Simulation summary

ωB97M-V without VV10//ωB97X-D3(BJ) predicts that gaseous ZrCl3(OMe) (name: trichloro(methoxo)zirconium) has a dipole moment μ of 3.47 D.

ωB97M-V without VV10//ωB97X-D3(BJ) gives gaseous SnCl(NH2)3 (name: triamidochlorotin) a dipole moment μ of 0.48 D.

rev-vdW-DF2 gives gaseous Zr(thd)3(NO3) (from the crystal with space group P-1, 2 formula units per primitive cell, hypothetical packing copied from the Hf analogue, an ordered model of a disordered crystal) a μ of 5.11 D and an average Zr–O bond length of 2.202 Å.

PBE0-D3(BJ) gives gaseous SiEt3 a molecular dipole moment of 0.77 D, a HOMO energy level of -5.15 eV, a calculated HOMO-LUMO separation of 3.63 eV, a zero-point vibrational energy (ZPVE) of 515.9 kJ mol⁻¹, a molar entropy under standard conditions of pressure, 298 K of 429 J/(mol K) and a harmonic wavenumber of the most intense infrared absorption of 3039 cm⁻¹.

ωB97M-V without VV10//ωB97X-D3(BJ) predicts that gaseous InMeI2 (name: diiodo(methyl)indium) has a dipole moment μ of 2.61 D.

ωB97M-V without VV10//ωB97X-D3(BJ) gives gaseous 4-NCC6H4NH2 (name: 4-aminobenzonitrile) a dipole moment μ of 6.67 D and a rotationally averaged electronic polarisability in the static limit of 14.9 Å3.

PBE0-D3(BJ) predicts that gaseous SiMe3Cl has a molecular dipole moment of 2.26 D, a HOMO energy level of -8.34 eV, a calculated HOMO-LUMO separation of 8.03 eV, a zero-point vibrational energy (ZPVE) of 295.1 kJ mol⁻¹, a molar entropy under standard conditions of pressure, 298 K of 362 J/(mol K) and a harmonic wavenumber of the most intense infrared absorption of 866 cm⁻¹.

scalar-relativistic r2SCAN predicts that a pair of neutral Ca and Lu atoms in vacuum (sign convention: + for a positive Lu end, state: lowest found) has a dipole at 1.3 Å internuclear separation of -0.77 D, a dipole at 1.4 Å internuclear separation of -1.08 D, a dipole at 1.5 Å internuclear separation of -1.39 D, a dipole at 1.6 Å internuclear separation of -1.64 D, a dipole at 1.8 Å internuclear separation of -2.19 D and a dipole at 2 Å internuclear separation of -6.03 D.

scalar-relativistic r2SCAN predicts that an isolated pair of neutral S and Tl atoms (lowest electronic state found, positive if the Tl end is positive) has a dipole at 1.3 Å internuclear separation of 0.44 D, a dipole at 1.4 Å internuclear separation of 0.58 D, a dipole at 1.5 Å internuclear separation of 0.82 D, a dipole at 1.6 Å internuclear separation of 1.15 D, a dipole at 1.8 Å internuclear separation of 1.94 D and a dipole at 2 Å internuclear separation of 2.77 D.

ωB97M-V without VV10//ωB97X-D3(BJ) predicts that gaseous SnFBr3 (name: tribromofluorotin) has a dipole moment μ of 1.50 D.

scalar-relativistic r2SCAN gives a pair of neutral C and Sb atoms in vacuum (sign convention: + for a positive Sb end, state: lowest found) a dipole at 0.2 Å internuclear separation of -0.82 D, a dipole at 0.25 Å internuclear separation of -0.94 D, a dipole at 0.3 Å internuclear separation of -1.27 D, a dipole at 0.35 Å internuclear separation of -1.93 D, a dipole at 0.4 Å internuclear separation of -3.03 D and a dipole at 0.45 Å internuclear separation of 3.37 D.

ωB97M-V without VV10//ωB97X-D3(BJ) predicts that gaseous Mo(C2H4)(CO)3 (name: tricarbonyl(ethylene)molybdenum) has a dipole moment μ of 4.88 D.

ωB97X-D3(BJ) predicts that gaseous Mo(CH3O)F5 has a μ of 4.69 D.

PBE0-D3(BJ) gives gaseous GeH2(PMe3) a molecular dipole moment of 5.22 D, a HOMO energy level of -5.64 eV, a calculated HOMO-LUMO separation of 5.15 eV, a zero-point vibrational energy (ZPVE) of 335.4 kJ mol⁻¹, a molar entropy under standard conditions of pressure, 298 K of 396 J/(mol K) and a harmonic wavenumber of the most intense infrared absorption of 1863 cm⁻¹.

scalar-relativistic r2SCAN predicts that an isolated pair of neutral O and Na atoms (lowest electronic state found, positive if the Na end is positive) has a dipole at 0.7 Å internuclear separation of -0.98 D, a dipole at 0.8 Å internuclear separation of -1.15 D, a dipole at 0.9 Å internuclear separation of -1.29 D, a dipole at 1 Å internuclear separation of -1.12 D, a dipole at 1.1 Å internuclear separation of 1.60 D and a dipole at 1.2 Å internuclear separation of 4.92 D.

PBE0-D3(BJ) predicts that gaseous SnH3(NHtBu) has a molecular dipole moment of 0.76 D, a HOMO energy level of -6.46 eV, a calculated HOMO-LUMO separation of 6.14 eV, a zero-point vibrational energy (ZPVE) of 414.7 kJ mol⁻¹, a molar entropy under standard conditions of pressure, 298 K of 401 J/(mol K) and a harmonic wavenumber of the most intense infrared absorption of 1945 cm⁻¹.

ωB97M-V without VV10//ωB97X-D3(BJ) gives gaseous RuEt (name: ethylruthenium) (remark: a species has a lower, rearranged form) a dipole moment μ of 1.61 D.

ωB97X-D3(BJ) gives gaseous Si(CH3)3(N(CH2)(CH3)) a μ of 1.08 D.

scalar-relativistic r2SCAN gives an isolated pair of neutral Ar and Zn atoms (lowest electronic state found, positive if the Zn end is positive) a dipole at 3 Å internuclear separation of -0.72 D, a dipole at 3.25 Å internuclear separation of -0.43 D and a dipole at 3.5 Å internuclear separation of -0.25 D.

ωB97X-D3(BJ) gives gaseous Mo(NH2NH)Cl4 a μ of 4.89 D.

PBE0-D3(BJ) gives gaseous Ge(NEtMe)2 a molecular dipole moment of 1.13 D, a HOMO energy level of -5.83 eV, a calculated HOMO-LUMO separation of 4.84 eV, a zero-point vibrational energy (ZPVE) of 581.0 kJ mol⁻¹, a molar entropy under standard conditions of pressure, 298 K of 460 J/(mol K) and a harmonic wavenumber of the most intense infrared absorption of 1024 cm⁻¹.

PBE0-D3(BJ) predicts that gaseous InF3(NCMe) (NCMe: acetonitrile) has a molecular dipole moment of 9.73 D, a HOMO energy level of -9.81 eV, a calculated HOMO-LUMO separation of 8.37 eV, a zero-point vibrational energy (ZPVE) of 136.3 kJ mol⁻¹, a molar entropy under standard conditions of pressure, 298 K of 426 J/(mol K) and a harmonic wavenumber of the most intense infrared absorption of 603 cm⁻¹.

scalar-relativistic r2SCAN predicts that an isolated pair of neutral Al and K atoms (lowest electronic state found, positive if the K end is positive) has a dipole at 2.6 Å internuclear separation of 7.62 D and a dipole at 2.8 Å internuclear separation of 6.03 D.

PBE0-D3(BJ) gives gaseous PdMe2(tmeda) (tmeda: tetramethylethylenediamine) a molecular dipole moment of 6.43 D, a HOMO energy level of -5.11 eV, a calculated HOMO-LUMO separation of 4.67 eV, a zero-point vibrational energy (ZPVE) of 784.1 kJ mol⁻¹, a molar entropy under standard conditions of pressure, 298 K of 508 J/(mol K) and a harmonic wavenumber of the most intense infrared absorption of 2996 cm⁻¹.